First-principles data

Task: estimate the r2SCAN+SOC result for tetragonal Ba4Zr3S10 [I4/mmm] (uniaxial [110] strain of +3%).
Answer: strain energy per atom 6.279 meV/atom and uniaxial tensile stress (negative in compression) 2.518 GPa

Task: estimate the HSE06 result for trigonal Nb3Cr8Zn [P3m1].
Answer: computed bandgap 0.00 eV

Task: estimate the r2SCAN result for tetragonal ReNi4 [I4/m].
Answer: crystallographic density D_x 12.53 g cm⁻³, average nearest-neighbor distance ⟨d_NN⟩ 2.490 Å, unit cell dimension a 5.619 Å, lattice parameter c 3.534 Å and mean bond length between the Re site and its 12 nearest neighbours 2.503 Å

Q: What does HSE06 give for PbZnTe2 [Amm2] (remark: doubtful: it includes the strain energy of another functional's geometry)?
A: The ΔE_f is -0.25 eV per atom.